According to optB88-vdW//rev-vdW-DF2, the NH3* + O* → NH2* + OH* step on the (111) surface of Rh (remark: not checked against measurements) has a reaction energy E_rxn, non-interacting separate adsorbates of 0.44 eV.
According to LAK on r2SCAN geometries, an O atom (bonded to 3 In and 1 Zn; 3.94 Å from the defect) at interstitial H (charge -1; as H on metal; nearest metals Ga at 1.6 Å, Zn at 2.3 Å, Zn at 2.5 Å, In at 3.1 Å and Ga at 3.1 Å) in melt-quenched amorphous InGaZnO4 (quench rate 270 K/ps) (remark: such values missed their lab check; a learned potential made the glass; usually not the lowest form at this charge) has a C_Q(¹⁷O) of -2.01 MHz.
At the rev-vdW-DF2//r2SCAN+rVV10 level, SiH4 adsorbed on Si(110)-(1×1)-H with monolayer H termination of the top Si atoms (coverage 0.80 per nm², intact) (remark: not checked against measurements) shows an E_ads (negative for stable adsorption) of -0.16 eV.
According to DFT-PBEsol, a perovskite cell of 8 SrHfO3 units with co-substitution of 1 Hf by Mg and 2 Sr by La (lowest arrangement found, stress-free, space group P1, pseudocubic axes a ≤ b ≤ c) (remark: not checked against measurements) has a unit cell parameter a of 4.055 angstrom, a unit cell parameter b of 4.061 angstrom, a lattice constant c of 4.061 angstrom, a cell volume per formula unit of 66.87 Å³, a mean bridging-anion bond angle between neighbouring octahedra of 154.3 ° and a largest cell-angle deviation Δθ_max from 90° of 0.7 °.
At the rev-vdW-DF2 level, Si-terminated PtSi(011) slab (axes b < a < c) carrying adsorbed CH3 shows a d(C_ads–Si_surf), shortest of 1.88 angstrom and a C–H bond length in the adsorbate of 1.10 angstrom.
According to DFT-HSE06, Rh on Y's site in cubic Y2O3 (space group Ia-3) (on the 8a site with 6 O neighbours at a mean 2.28 Å) (remark: this charge state isn't settled) has a d_min(Rh–O), q = +1 of 2.06 angstrom, a Rh displacement from the ideal lattice site, charge state +1 of 0.00 angstrom, a d_min(Rh–O), q = -1 of 2.19 angstrom, a Rh displacement from the ideal lattice site, charge state -1 of 0.00 angstrom, a d_min(Rh–O), q = -2 of 2.48 angstrom and a Rh displacement from the ideal lattice site, charge state -2 of 0.00 angstrom.
According to optB88-vdW//r2SCAN+rVV10, the reaction O-H* + Zr(NMe2)4 → O-Zr(NMe2)3* + HNMe2 (Zr(NMe2)4 = tetrakis(dimethylamido)zirconium) on hydroxylated m-ZrO2(-111) with 4.5 × 10¹⁴ bridging OH/cm² (1.33 nm² cell) (remark: r2SCAN+rVV10 missed its lab check on barriers; a lower path may exist) has a TS energy relative to separated reactants of -2.34 eV.
At the TASK on r2SCAN geometries level, Si3Ge (P-4m2) with In on 1.56% of the Ge sites (1.9×10²⁰ cm⁻³) (ordered alloy, periodic array of neutral dopants, at the undoped r2SCAN lattice, no spin-orbit coupling) (remark: the same calculation in HSE06 missed its lab check) shows an optical effective mass m*_opt (undoped host, rigid bands, same hole concentration) of 0.286 m0 and an unscreened plasma energy of the undoped host in the rigid-band approximation at the same hole concentration of 0.952 eV.
At the r2SCAN-D4/SMD//B3LYP-D4 level, acid hydrolysis of the Si–N bond in the silicon nitride cluster model Si(NH2)2F-NHSiH3 by H3O⁺ in aqueous solution (3 further explicit waters, etchant at 1 mol/L, associative path) (remark: this method missed its lab check) shows a free energy of the fourth transition state (forming the Si–O bond) with respect to the isolated reactants at 25 °C of -42.0 kJ mol⁻¹, a G(INT4, adduct) − G(separated reactants) at 25 °C of -57.2 kJ mol⁻¹, a free energy ΔG of the fifth activated complex (3 hydrogen transfers) relative to the separate reactants at 25 °C of -46.0 kJ mol⁻¹, a Gibbs free energy at 25 °C of adduct intermediate Int5 referenced to the infinitely separated reactants of -97.0 kJ mol⁻¹, a free-energy change at 25 °C on going from the separated reactants to the sixth transition state (cleavage of the Si-N bond) of -72.6 kJ mol⁻¹ and a product-complex free energy at 25 °C, referenced to the free reactants of -108.0 kJ mol⁻¹.
At the optB88-vdW//rev-vdW-DF2 level, CH3NH2 on Ru(10-11) (remark: the same calculation in rev-vdW-DF2 missed its lab check on binding energies) shows a Gibbs adsorption energy within the harmonic approximation at 200 °C and 10 Pa of -0.20 eV, a Gibbs adsorption energy within the harmonic approximation at 300 °C and 10 Pa of 0.04 eV and a Gibbs adsorption energy within the harmonic approximation at 400 °C and 10 Pa of 0.27 eV.
At the r2SCAN ΔSCF level, an In atom (neighbours O at 2.10, 2.14, 2.18, 2.30 and 2.50 Å; H at 1.83 Å; nearest metal In at 3.17 Å; 1.83 Å from the defect) at an O vacancy holding two H (charge +2; as one H on metal and a hydroxyl; the missing O was bonded to 4 In; nearest metals In at 2.1 Å, In at 2.2 Å, In at 2.7 Å, In at 3.1 Å and In at 3.5 Å) in amorphous In-Zn-O with In:Zn = 2:1 (remark: not checked against measurements; a learned potential made the glass; without the cell's charged background, about 0.2 eV higher per unit of positive charge) shows an In 3d chemical shift in binding energy, referenced to the average of all In sites in the defect-free film of 0.03 eV.
According to LAK on r2SCAN geometries, a Zn atom (bonded to 4 O; 3.65 Å from the defect) at an O vacancy holding one H (charge +1; as H on metal; the missing O was bonded to 3 In and 1 Zn; nearest metals Zn at 2.1 Å, In at 2.1 Å, In at 2.6 Å, In at 3.1 Å and In at 3.2 Å) in amorphous In-Zn oxide (In:Zn = 1:2) (remark: such values missed their lab check; a learned potential made the glass) has a ⁶⁷Zn NQCC (C_Q) of 19.5 MHz.
According to B3LYP-D4/C-PCM with 12 explicit outer waters, the [MoCl(OH)4(H2O)]⁻ anion in water (octahedral, triplet) has a mean Mo–Cl bond distance of 2.519 angstrom, a mean Mo–O(hydroxo) distance of 1.987 angstrom, an average Mo–OH₂ bond length of 2.250 angstrom, a number of solute–H···OH₂ hydrogen bonds to the outer waters of 6 and a number of hydrogen bonds donated to the solute by outer-shell water molecules of 8.
At the ωB97M-V//ωB97X-D3(BJ) level, gaseous MoHBr3 (remark: the singlet is spin-contaminated, so the true gap may be twice this) shows a singlet–triplet gap (ES − ET) of 38.4 kJ mol⁻¹.
At the HISS level, the Cl-for-O substitution in amorphous In-Ga oxide with 1 In to every 1 Ga (at an O site originally bonded to Ga at 1.85 Å, Ga at 1.88 Å, Ga at 2.04 Å, Fermi level at the conduction band minimum, against ½Cl2 and ½O2) (remark: a learned potential made the glass; not checked against measurements; one site in one model; the ion has left its site, so it's more like an interstitial near a neutral vacancy; includes a lasting rearrangement of the glass) shows a formation energy at charge -1 of 4.05 eV.
According to ωB97M-V//ωB97X-D3(BJ), AuCl⁻ → Cl⁻ + Au (gas phase) (remark: not checked against measurements) has a dissociation energy at 0 K of 1.40 eV.